Crystal	Case	Functional	d(H–C) for the bond formed by the reaction [Å]	H–C Mayer BO (bond made in the reaction)
product complex of the gas-phase protolysis Ni(CH2CHCH2)Cp + HBr → Ni(CH2CHCH2)Br + CpH	S = 0	ωB97X-D3(BJ)	1.10	0.91